r²SCAN run on cubic IrFeRuSi [No. 216], Au atom occupying a Ru lattice site (AuRu), 12.5% Au substitution finished: density of states within about 0.4 eV of the Fermi level = 0.616 states/eV per atom, spin polarisation near the Fermi level = -45.55 %, net spin moment of the cell = 34.47 μB, largest spin moment on one atom = 3.207 μB
MN15-L run on tetragonal AlCuNb [No. 107], neutral H interstitial (H_i), 27-atom host supercell finished: density of states within about 0.4 eV of the Fermi level = 0.363 states/eV per atom
PBE0 run on orthorhombic CdSr2As2 [No. 36], Sn atom occupying an As lattice site (SnAs) (6-fold site), on 1 of 12 sublattice sites (remark: doubtful) finished: calculated widest gap near the Fermi level = 0.958 eV
GGA-PBEsol run on K2N2Cl, (010) film, about 8 Å thick (on the ordered crystal's own axes) finished: work function = 1.70 eV
r²SCAN run on Hf3Ge3N8 [C2], Ga substituting for Ge (site 1 of 2), 1 in 6 finished: net spin moment of the cell = 1 μB, largest spin moment on one atom = 0.205 μB
GGA-PBEsol run on tetragonal NiPtCo4Fe4 [No. 99], Mo atom occupying a Fe lattice site (MoFe) (site 1 of 4), on 1 of 16 sublattice sites finished: density of states within about 0.4 eV of the Fermi level = 0.930 states/eV per atom, spin polarisation near the Fermi level = -46.21 %, largest spin moment on one atom = 2.828 μB
GGA-PBEsol run on Cd3Zn2S3Te2 [I-4m2], (100) surface, 8.4 Å film finished: electron affinity = 4.14 eV
HSE run on monoclinic CuRhSe4 [No. 10], Mn atom occupying a Cu lattice site (MnCu), on 1 of 4 sublattice sites finished: net spin moment of the cell = 2.721 μB, largest spin moment on one atom = 3.870 μB